Simulation summary

Crystal, Space group, System, Theory, Remark, Electron effective mass m* [m_e], experimental value
BeCd2Se2Te, P3m1, -, PBEsol+SOC, -, 0.09, -
zinc(II) sulfide (ZnS), "P3m1, trigonal", -, r2SCAN meta-GGA, -, 0.20, ZnS (phase not stated): electron mass 0.28 m_e (300 K)
Cs3Tl2GaO6, "C2/m, monoclinic", +1.5% biaxial (010) strain at constant perpendicular cell length, DFT (PBEsol), -, 0.27, -
La2SnCl2, R-3m, -, optPBE-vdW, doubtful: the gap is so narrow that the bands may be inverted, 0.37, -
RbScS2, "P63/mmc, hexagonal", -, DFT (PBEsol), -, 0.64, -
Ge2H6O2Te, Cmcm, -, r²SCAN+D3(BJ)-ATM, -, 0.47, -
Sr4Sn3O10, I4/mmm, +2.4% biaxial strain in the (100) plane, DFT (PBEsol), -, 0.28, -
Na2Li2HfS2O2, "C2/m, monoclinic", -, r2SCAN meta-GGA, doubtful, 1.01, -